When the (011) surface of BaNd2CoO5 (space group Immm) (ending in half a plane of Ba over O, from the bulk band edges) is calculated with r2SCAN+U (remark: 4f levels left out), the conduction band minimum below the vacuum level is 0.7 eV.

When a (001) slab of thoreaulite (SnTa₂O₆) (top layer O, then O and O, from the bulk band edges) is calculated with HSE06, the conduction band minimum below the vacuum level is 3.9 eV.

When the (010) CdZnSe₂ surface (space group Pmn2₁, #31) (top layer Zn, then Se, from the bulk band edges) is calculated with r2SCAN+rVV10, the conduction band minimum below the vacuum level is 4.6 eV.

We ran HSE06 on the (001) LiBa₃Ru₂O₉ surface (space group Cmcm, #63) (top layer half a plane of Li, then BaO₃, from the bulk band edges) and found that its conduction band minimum below the vacuum level is 4.1 eV.

When the (110) Cu₂InGaTe₂Se₂ surface (space group C2, #5) (top layer Cu, then Se, from the bulk band edges) is calculated with HSE06, the conduction band minimum below the vacuum level is 4.3 eV.

When the (001) CoSi₃P₃ surface (space group P2₁, #4) (top layer P, then SiP, from the bulk band edges) is calculated with HSE06, the conduction band minimum below the vacuum level is 4.1 eV.

We ran HSE06 on the (010) Sr₃Ge₂As₄ surface (space group P2₁/c, #14) (top layer Sr₂As, then As, from the bulk band edges) and found that its conduction band minimum below the vacuum level is 2.9 eV.

We ran r2SCAN+rVV10 on the (0001) tetradymite-type Sb₂Te₂Se surface (space group R3̄m, #166) (top layer Te, then Sb, from the bulk band edges) and found that its conduction band minimum below the vacuum level is 4.4 eV.